Calculated properties

Formula	System	Functional	Remark	Result
bare W(110) surface	ordered monolayer of the thiol C11H22S (R-SH → RS* + ½ H2, R = undec-10-enyl), areal density 3.54 nm⁻², 1-molecule supercell	BEEF-vdW on rev-vdW-DF2 geometries	this kind of calculation missed its lab check; such changes were mostly too negative	overlayer-induced change in work function ΔW -1.46 eV
interstitial H near the interface of Hf0.5Zr0.5O2/SiO2 on Si(001)	2.0 Å into the amorphous Hf0.5Zr0.5O2 from interface 3, the second interface of SiO2 with Hf0.5Zr0.5O2, bonded to 1 O at charge +1, bonded to 1 Hf + 1 Zr at charge -1	HSE	one site in one model; its depth differs with its charge; this method missed its lab check	+1/-1 CTL with respect to the VBM of Si 0.45 eV; trap depth below the Si conduction band, +1/-1 transition 0.67 eV; (+1/-1) charge transition level above the VBM of amorphous Hf0.5Zr0.5O2 3.71 eV; E_CBM(a-Hf0.5Zr0.5O2) − ε(+1/-1) 1.60 eV; (+1/-1) charge transition level above the VBM of amorphous SiO2 4.31 eV; E_CBM(a-SiO2) − ε(+1/-1) 3.16 eV
CF2O* dissociation to CF2* + O* at the (0001) surface of ruthenium	-	optB88-vdW//rev-vdW-DF2	not checked against measurements	reaction energy with each species adsorbed separately -0.55 eV
aluminum nitride	substitutional Sb impurity at the Al site, defects of charge -2 at 1×10²⁰ cm⁻³, no scattering by free electrons or holes, mean over crystal directions	r2SCAN + T-matrix and Boltzmann transport	this method missed its lab check on dopants that give free carriers	phonon thermal conductivity at 300 K with the defect's mass mismatch but unchanged force constants 140 W/(m·K)
the reaction TiI* → Ti* + I* on Si-terminated TiSi(210) (axes b < c < a)	-	RPBE//rev-vdW-DF2	this method puts whole depositions too far uphill	reaction energy with each species adsorbed separately 1.16 eV
silicon	Ge-vacancy complex, charge -1, spin 3/2, about C3v symmetry, nucleus: Si with 4 Si at 2.36 to 2.37 Å, 2.36 Å from the atom with the most spin, mean of 6 alike	r2SCAN on HSE06 geometries	the ground state is unsure; the isotropic part lacks core polarization	²⁹Si isotropic hyperfine coupling constant -4.29 MHz; A_dip(²⁹Si) (A∥ = A_iso + 2A_dip) -1.25 MHz
gaseous Si(OMe)(OEt)	name: ethoxo(methoxo)silicon	B2GP-PLYP-D3(BJ)//ωB97X-D3(BJ)	not checked against measurements	vertical IE 9.02 eV; AIE 8.31 eV
a-HfO2 slab with 6.7 surface OH per nm²	reaction O-[C3H9Si]* + Hf(NMe2)4 → O-Hf(NMe2)3* + [C3H9Si]NMe2 (Hf(NMe2)4 = tetrakis(dimethylamido)hafnium) at a full inhibitor layer of (diethylamino)trimethylsilane (bound by SiMe3(NEt2) + H* → SiC3H9* + C4H11N; 2.5 per nm²), 10 Pa gas pressure, 1.19 nm² cell	transition-state theory on r2SCAN+rVV10	not checked against measurements; an unconfirmed saddle; one patch of a glass that a learned potential made; other bonds change too; with estimated vibrations	log10 of the pre-exponential factor for the reaction from the adsorbed state in s⁻¹ at 250 °C 7.6; log10 k_fwd (k_fwd in s⁻¹, adsorbed reactant) at 250 °C -9.9
polar orthorhombic (Pca21) ZrO2 with La on 12.5% of the cation sites and compensating vacancies on 3.12% of the O sites	stress-free, one quasi-random Zr28La4O62 cell	GGA-PBEsol	not checked against measurements; the polar phase is strongly distorted	mean electronic dielectric constant 5.39
the reaction MoOCl4* → MoOCl3* + Cl* on Mo(110) precovered with 3.6 C2H5 per nm²	1.12 nm² cell	harmonic transition-state theory on RPBE//rev-vdW-DF2	the layer rearranges into a higher form than its reference, and a lower one may exist; may be too fast, as any rise to the separated fragments isn't counted	log10(reaction probability per collision from the gas) at 300 °C, site blocking by the layer ignored 0.0
(101) face of low cristobalite (SiO2) bearing 4.9 F atoms per nm²	etch step (*O)3SiF + COF2(g) → (*O)2SiF2 + *OCOF (COF2 breaking the Si-O back bond), 1.63 nm² surface cell	r2SCAN+rVV10	-	HOMO level of the slab before the etch step (E_vac = 0) -9.39 eV; E_LUMO − E_vac of the slab before reaction -2.32 eV; change in outward dipole moment per cell from the initial surface to the transition state 0.05 e Å
homogeneous gas reaction in which GeCl4 and SiH2Cl2 swap ligands to yield GeHCl3 and SiHCl3	-	CCSD(T)//ωB97X-D3(BJ)	not checked against measurements	enthalpy change from reactants to products at 298 K -34.0 kJ mol⁻¹